Simulation summary

We ran r2SCAN+rVV10 on the etch step (*N)2(*NH)Si(OH) + HF(g) → (*N)(*NH)SiF(OH) + *NH (HF breaking the Si-N back bond (to *N)) on β-Si3N4(0001) with surface group densities of 6.0 nm⁻² for NH2 and 6.0 nm⁻² for NH (periodic slab with a lateral area of 1.50 nm²) (remark: not checked against measurements) and found that its adsorption energy before reaction (negative if bound) is -0.73 eV, its reaction energy (from the separated reactants to the product) is 0.02 eV and its reaction energy (from the separated reactants to the product, at the best site found) is -0.16 eV.
When the gas-phase dissociative electron attachment e⁻ + ZnMe2(PMe3) → ZnMe(PMe3)⁻ (as loosely held pieces) + CH3 is calculated with B2GP-PLYP-D3(BJ)//ωB97X-D3(BJ) (remark: not checked against measurements), the thermochemical threshold energy at 0 K is 2.40 eV.
We ran ωB97M-V//ωB97X-D3(BJ) on gaseous MnO(OH) (name: hydroxooxomanganese) (remark: spin-contaminated) and found that its change in the cation's energy on relaxing from the neutral's geometry is -0.55 eV and its change in the anion's energy on relaxing from the neutral's geometry is -0.16 eV.
When ion-pair dissociation of gaseous ZrH into Zr⁺ and H⁻ by electron impact is calculated with ωB97M-V//ωB97X-D3(BJ) (remark: not checked against measurements; a ground state's spin is unsure; an atom's spin-orbit lowering may be too small), the thermochemical threshold energy at 0 K is 8.30 eV.
We ran HISS on the N-for-O substitution in amorphous Ga-Zn oxide with 1 Ga to every 1 Zn (on O site, pre-defect bond distances 1.91 Å to Ga and 1.98/2.00/2.02 Å to Zn, E_C − E_F = 0, w.r.t. ½N2 and ½O2) (remark: a learned potential made the glass; not checked against measurements, and a related check on crystals missed; one site in one model) and found that its formation energy (charge +1) is 6.06 eV and its formation energy (charge -1) is 3.65 eV.
We ran CCSD(T)//ωB97X-D3(BJ) on the gas-phase dissociative electron attachment e⁻ + FSO3H → OSFO2 + H⁻ (parent molecule: fluorosulfonic acid) (remark: not checked against measurements) and found that its thermochemical threshold energy at 0 K is 4.00 eV.
When the dissociative (e,2e) reaction of gas-phase WHF2 leading to neutral WHF and the F⁺ ion is calculated with PBE0-D3(BJ)//ωB97X-D3(BJ) (remark: not checked against measurements; a ground state's spin is unsure), the thermochemical threshold energy at 0 K is 23.18 eV.
When the gas-phase reaction Si(CH3)2(N(CH3)2)2 + Si(NH2)4 → Si(CH3)2(NH2)(N(CH3)2) + Si(NH2)3(N(CH3)2) (second reactant: a molecular model of an amino group; surface modeled: silicon nitride) is calculated with PW6B95-D3(BJ)//ωB97X-D3(BJ) (remark: not checked against measurements; one step's saddle wasn't found in DFT), the transition-state enthalpy at 298 K (relative to the separated reactants, singlet path, step 1 of 2) is 107.3 kJ/mol.